Calculated properties

- O-vacancy defect in an a-Ga-Zn-O film composition of Ga:Zn = 1:5 (atomic), N = 150 atoms, sample 6, EF − E_CBM = 0, with respect to ½O2: hybrid DFT (HSE06) (remark: a learned potential made the glass; not checked against measurements) formation energy of the most favorable site in the +2 charge state 2.26 eV
- m-HfO2(010) between two W(110) contacts (5.6 extra O/nm²), O atom (bonded to 3 Hf at 2.04 to 2.09 Å; 3.0 Å from the defect's centre; 4.4 Å into the monoclinic HfO2(010) from the electrode's outer plane) at Si on Hf's site (2.0 Å into the monoclinic HfO2(010) from the electrode's outer plane) in a stack: PBEsol ΔSCF on r²SCAN geometries (remark: atoms' shifts narrowly missed their lab check; one small model of the interface; includes a wider rearrangement of the stack) change in the same atom's O 1s binding energy on introducing the defect -0.65 eV, initial-state contribution to the O 1s core-level shift relative to the same atom without the defect -0.70 eV, screening part of the defect-induced O 1s core-level shift (same atom, with vs. without the defect) 0.05 eV
- tetragonal WSi2 (tungsten silicide) [No. 139], Si_{i} defect, most stable open-site configuration found, dumbbells excluded: PBEsol + dilute-defect thermodynamics (remark: not checked against measurements; may not be converged with the cell's size) effective formation energy at 300 °C in the stoichiometric crystal 5.93 eV, effective formation energy at 300 °C with 0.2 at.% excess Si 4.93 eV, effective formation energy at 300 °C with 0.2 at.% excess W 7.56 eV
- CF3COOH precursor or reactant on an unpassivated monoclinic HfO2(-111) surface, coverage 0.76 per nm², reacted: split into C2O2F3 (on Hf) and H (on O), 1 O-H bond opened: HSE06-D3//r²SCAN+rVV10 (remark: not checked against measurements; other products may be lower) reactive adsorption energy relative to the gas-phase molecule (negative = exothermic) -2.99 eV
- aqueous-phase Si–Br bond breaking induced by the OH⁻ ion in Si(SiH3)3–Br (model cluster for halogen-etched silicon), no further explicit waters, etchant at 1 mol/L, direct path with no adduct: ωB97M-V/SMD//B3LYP-D4 (remark: this method missed its lab check; with so few waters the separated reactants lie too high, so the etchant seems too reactive) ΔG of the reactant complex vs. separated reactants (25 °C) 17.0 kJ mol⁻¹, Gibbs free energy of the product complex relative to the separated reactants at 25 °C -137.1 kJ mol⁻¹
- monoclinic zirconium(IV) oxide [No. 14], W_{Zr} defect, charge 0, spin 1, about C1 symmetry, nucleus: W with 7 O at 2.02 to 2.20 Å, part of the defect and with the most spin: DD-PBE0 on HSE06 geometries (remark: transition-metal guests' couplings missed their lab check; the orbital term is left out, and may be large; the isotropic part lacks core polarization) anisotropic ¹⁸³W hyperfine coupling constant b (A∥ = a + 2b) 9.58 MHz
- In-Ga-Zn oxide (amorphous, 2:1:2 metal atomic ratio), hydroxyl's O at interstitial H (charge -1; with two electrons trapped on metals): LAK ΔSCF on r²SCAN geometries (remark: a learned potential made the glass; most sites may ionize in a larger cell; some sites aren't minima in HSE06; most sites include a lasting rearrangement of the glass; most sites are probably less stable than at charge +1) intersite spread in the chemical shift of the O 1s photoelectron binding energy (1σ, 30 sites) 0.45 eV
- AB thermal ALD cycle for Cu on Cu(111) with A = Cu(P(CH3)3)(acac) and B = SiH(CH3)3, doses: 10 Pa for 2 s then 100 Pa for 10 s, with 5 s purges, acac: acetylacetonate: a mean-field microkinetic model on r²SCAN+rVV10//rev-vdW-DF2 (worse than guessing on published processes) (remark: this model missed its lab check; the model has no sink for the precursor's carbon, so any that stays limits growth; near this end, growth that counts as self-limited may still rise with the dose) low-temperature edge of the ALD window for temperatures scanned from 50 to 400 °C 225 °C
- cubic PtAl2 (platinum dialuminide) [No. 225], magnesium diffusion by exchange with a vacancy, substituting for Al, as a complex with a vacant Al site: DFT (r2SCAN) net atomic charge of Mg from Bader analysis, lowest-energy state 1.58 e, magnetic moment of the magnesium atom in the minimum-energy configuration 0 μ_B, ΔV_rel (ground state) -0.6 Å^3, shortest Mg–Pt interatomic distance in the most stable configuration 2.62 Å, shortest Mg–Al interatomic distance in the most stable configuration 2.98 Å
- C-type yttrium sesquioxide, (Al_{Y}–V_{O}) defect complex, charge -2, on the Y site with 6 O at 2.25 to 2.33 Å, atom: O with 1 Al at 1.83 Å and 3 Y at 2.28 to 2.39 Å, 1.8 Å from the defect: r²SCAN ΔSCF (remark: such values missed their lab check) O 1s core-electron binding energy shift (ΔCEBE) relative to the pristine lattice -0.32 eV, O 1s BE shift due to initial-state effects, relative to the perfect lattice -0.29 eV, final-state contribution to the O 1s core-level shift relative to the perfect crystal -0.03 eV
- an N vacancy near the interface of Si3N4 on GaN(1-100), 3.4 Å into the GaN from interface 2, at a site bonded to 4 Ga: hybrid DFT (HSE06) (remark: one site in one model; shallow levels aren't counted) charge state with minimum formation energy at the GaN VBM 1 e, equilibrium charge state with EF at the conduction band edge of GaN -1 e
- sinoite (disilicon dinitride oxide), (B_{Si}–N_{O}) defect complex, charge 0, spin 1, about C1 symmetry, nucleus: N with 1 B at 1.55 Å and 2 Si at 1.72 to 1.73 Å, 2.53 Å from the atom with the most spin: r²SCAN on HSE06 geometries quadrupolar coupling constant CQ for nitrogen-14 -1.92 MHz, integrated spin magnetization in the atom's Voronoi volume 0.075 electrons
- the reaction Ni(tmeda)Cl2* + AlI3* → Ni(tmeda)Cl* + AlClI3* on Al-terminated Ni2Al3(10-11), tmeda: tetramethylethylenediamine: harmonic transition-state theory on r²SCAN+rVV10//rev-vdW-DF2 (remark: the same calculation in rev-vdW-DF2 missed its lab check on barriers; further bonds break past the saddle) log10 of the forward rate coefficient in s⁻¹ per surface site at 200 °C, for unit coverages of the reactants 8.8, log10 of the forward rate coefficient in s⁻¹ per surface site at 300 °C, for unit coverages of the reactants 9.5, log10 of the forward rate coefficient in s⁻¹ per surface site at 400 °C, for unit coverages of the reactants 10.0
- α-Al2O3 [R-3c], La on Al's site next to interstitial O, charge -1, spin 1/2, about C1 symmetry, nucleus: Al with 7 O at 1.84 to 2.12 Å, 1.85 Å from the atom with the most spin: DD-PBE0 on HSE06 geometries (remark: this charge is never the stable one) aluminum-27 nuclear quadrupole coupling eQV_zz/h 3.25 MHz, integrated spin magnetization in the atom's Voronoi volume -0.008 electrons
- CH3N(CH3)CH2CHNCH3 adsorbed on the (100) facet of NiAl with Al as the terminating layer: rev-vdW-DF2 (remark: this method missed its lab check) adsorption energy ΔE_ads (exothermic negative) -3.45 eV, formation energy referenced to gas-phase CH4, NH3 and H2 2.55 eV
- 4H-carborundum, (Si_{C}–Si_{C}) defect complex, 4H polytype, charge 0, on the C site with 4 Si at 1.89 Å and the C site with 4 Si at 1.88 to 1.90 Å, atom: C with 4 Si at 1.86 to 1.89 Å, 5.4 Å from the defect: r²SCAN ΔSCF (remark: such values missed their lab check) ΔEB(C 1s) relative to the same site in the perfect lattice -0.13 eV, C 1s binding energy minus its site-averaged value in the defect-free lattice -0.10 eV, initial-state component of the carbon 1s XPS chemical shift, referenced to the same crystallographic site in the defect-free host -0.16 eV, final-state contribution to the C 1s core-level shift relative to the same site in the perfect crystal 0.03 eV